Simulation summary

Ca3Co16MnO32 (space group P1) by r2SCAN+U → bulk modulus K 107 GPa